Computed values

[r²SCAN+rVV10] α-cristobalite SiO₂(101) with 4.9 single Si-OH groups per nm², reaction O-H* + SiMe3(NMe2) + NH3 → O-SiMe3* + HNMe2 + NH3 (first ligand exchange), 1.63 nm² simulation cell: zero-point correction to the co-adsorption energy of both molecules before reaction = 0.11 eV, change in zero-point energy from the separated reactants to the separated products = 0.05 eV